Computed values

According to r2SCAN + T-matrix and Boltzmann transport, chromium replacing silicon in zinc-blende SiC (N_defect = 1e20 cm^-3, charge state +2, free-carrier scattering omitted) (remark: this method missed its lab check on dopants that give free carriers; may not be converged in the phonon mesh) has a κ_lat at 300 K with the defects modeled as pure mass disorder of 341 W/m·K.

At the HSE06 + transition-state theory with r2SCAN prefactors level, a-Ga₂O₃:H_i (sample mean) (remark: a learned potential made the glass; the activation energy is too high, to judge by measurements) shows an activation energy of the defect's diffusivity at charge +1, 100 to 400 °C of 1.30 eV.